We ran r2SCAN+rVV10 on the point defect Sn_As in Cu₃AsS₄ (I-42m) (site fraction 1/4) and found that its electronic density of states near the Fermi level (within about 0.4 eV) is 0.302 states/eV per atom.

When Ba₆NO₃F₂ (010) (C2/m) (11.7 Å slab) is calculated with PBEsol, the surface energy is 0.40 J/m².

When Co substituting for Ir in A15 V3Ir (Pm-3n) (1 in 8) is calculated with HSE06, the electronic density of states near the Fermi level (within about 0.4 eV) is 0.434 states/eV per atom.

When a 2D sheet of AmOBr is calculated with PBEsol+U, the largest atomic spin magnetic moment is 5.319 μB.